Formula & Space group & System & Theory & Strain energy Es [meV/atom] & Half-trace of the in-plane stress tensor (compression negative) [GPa] \\
\hline
YScAlN3 & P3m1 & +0.5% biaxial strain in the (0001) plane & MACE-MPA-0 (machine-learned potential) & 0.760 & 2.084 \\